crystal & space group & system & method & remark & result \\
\hline
the reaction HCHO* → CH2* + O* on Al/Ru-terminated RuAl(110) & - & - & optB88-vdW//rev-vdW-DF2 & the same calculation in rev-vdW-DF2 missed its lab check & E$_a$ from the adsorbed reactant 0.66 eV; transition-state energy referenced to the vapour-phase reactant -0.97 eV \\
InN (0001) surface, 2×2, In adatoms, otherwise adsorbate-free & - & neutral Ge atom on In's site, A = 1.30 nm² per surface cell & rev-vdW-DF2//r2SCAN+rVV10 & r2SCAN+rVV10 missed its lab check; the polar slab has an unscreened field & energy of segregation from the 5th atomic layer into an adatom's place (negative when favoured) 0.45 eV; segregation energy from the fifth atomic layer to a top-layer site that bears an adatom (negative if favourable) -0.15 eV; E$_{seg}$ (atomic layer 5 → threefold site in layer 1, negative = favorable) 0.39 eV; segregation energy from the fifth to the third atomic layer (negative if favorable) -0.22 eV \\
bare Ge(100), with buckled dimers (p(2×2)) & - & reaction H2S → SH* + H* (dissociative adsorption), 1.28 nm² cell & transition-state theory on rev-vdW-DF2//r2SCAN+rVV10 & r2SCAN+rVV10 missed its lab check on barriers & log10 of the rate coefficient in s⁻¹ for crossing the barrier out of the adsorbed state at 100 °C 10.0; log10 of the rate coefficient in s⁻¹ for crossing the barrier out of the adsorbed state at 200 °C 10.4; log10 of the rate coefficient in s⁻¹ for crossing the barrier out of the adsorbed state at 300 °C 10.7; log10 of the rate coefficient in s⁻¹ for crossing the barrier out of the adsorbed state at 400 °C 10.9 \\
Al vacancy near the interface of pseudomorphic Al$_{0.25}$Ga$_{0.75}$N on GaN(0001) & - & distance 4.2 Å into the Al$_{0.25}$Ga$_{0.75}$N from interface 1, Ga-face GaN(0001) against Al$_{0.25}$Ga$_{0.75}$N, site coordinated by 4 N & HSE06 & one site in one model; this method missed its lab check & vertical transition level relative to the valence band maximum of GaN, q = -1 → -2 2.41 eV; E$_{rel}$ (q: -1 → -2, after the vertical transition) 0.59 eV; vertical transition level relative to the valence band maximum of GaN, q = -2 → -1 1.30 eV; E$_{rel}$ (q: -2 → -1, after the vertical transition) 0.51 eV; ΔQ (-1/-2) 1.5 amu^½ Å \\
single Ni atom adsorbed on the Ti(0001) surface at a biaxial tensile strain of 3% & - & - & r2SCAN+rVV10 & this method missed its lab check on metal adatoms; the adatom is metastable, as it's lower once it enters or rearranges the surface & adsorption energy relative to the free atom (negative = bound) -4.448 eV \\
reaction CH$_3$CH(CH$_3$)OH* → CH$_3$CH(CH$_3$)O* + H* on Ru(0001) precovered with 1.3 COD per nm² & - & 1.59 nm² cell, cod: 1,5-cyclooctadiene & harmonic transition-state theory on optB88-vdW//rev-vdW-DF2 & the same calculation in rev-vdW-DF2 missed its lab check on clean surfaces' barriers; any barrier to entering the layer is left out; may be too fast, as any rise to the separated fragments isn't counted & log10 of the reactive sticking coefficient at 300 °C, neglecting site blocking by the layer -0.5 \\
hydroxylated (111) surface of MgO bearing 13.1 bridging OH groups per nm², following replacement of 9.8 of these groups per nm² with fluorine & - & surface area of 0.92 nm² per cell & HSE06//r2SCAN+rVV10 & - & ΔV$_{vac}$ relative to the unmodified surface, referenced to the bulk-like potential in the slab interior 3.08 eV \\
ZrN & Fm$\bar{3}$m & vacancy-mediated Sb diffusion, substitutional on the N site, paired with a N vacancy, chemical potentials limited by the elemental phases or spontaneous vacancy formation, competing compounds neglected & PBEsol on r2SCAN geometries & the same calculation in r2SCAN missed its lab check; diffusion in real samples may be far faster & activation energy for diffusion including vacancy formation in the zirconium-rich limit 3.03 eV; activation energy for diffusion including vacancy formation in the nitrogen-rich limit 6.01 eV \\
rutile TiO2 & P42/mnm & Ta on Ti's site, charge 0, spin 1/2, about C2v symmetry, nucleus: O with 3 Ti at 1.86 to 2.03 Å, 2.03 Å from the atom with the most spin, mean of 2 alike, the higher in isotropic coupling's size of 2 such & HSE06 & the defect's images may have set the spin's place; the sign means little, as η is near 1 & e²qQ/h for ¹⁷O 1.27 MHz; nuclear quadrupole coupling asymmetry η 0.96 \\
substitutional C on an O site near the amorphous Al$_2$O$_3$/amorphous InGa$_3$Zn$_2$O$_8$ interface & - & depth in a-InGa$_3$Zn$_2$O$_8$ = 1.8 Å, relative to interface 1 & HISS & one site in one model; a metastable level in HSE06; the glass itself may hold the carrier; includes a wider rearrangement of the stack; an unsure charge correction; the same calculation in HSE06 missed its lab check & +4/+2 CTL referenced to the VBM of amorphous InGa$_3$Zn$_2$O$_8$ 3.52 eV \\
gaseous GaMe(NCO) & - & name: (isocyanato)(methyl)gallium & binary-encounter-Bethe (BEB) theory on Hartree-Fock orbitals with an ωB97M-V threshold & this method missed its lab check & maximum total ionisation cross section by electron impact 9.88 Å² \\
gaseous PMe2(NEt2) & - & name: (diethylamino)dimethylphosphine & G0W0@ωB97X-D3(BJ)//ωB97X-D3(BJ) & - & binding energy of occupied level 7, counted from the highest, with levels of like energy grouped 13.3 eV; binding energy of occupied level 8, counted from the highest, with levels of like energy grouped 13.8 eV; binding energy of occupied level 9, counted from the highest, with levels of like energy grouped 14.2 eV; binding energy of occupied level 10, counted from the highest, with levels of like energy grouped 14.6 eV; binding energy of occupied level 11, counted from the highest, with levels of like energy grouped 15.0 eV; binding energy of occupied level 12, counted from the highest, with levels of like energy grouped 16.1 eV \\